Simulation summary

Crystal; Symmetry; System; Theory; Work function [eV]
Au2CuSn4; C2/m; (110) surface, 11.6 Å film; DFT (PBEsol); 4.28
SrAgZnSi2; I-4m2; (100) surface, 8.5 Å film; BLYP; 3.28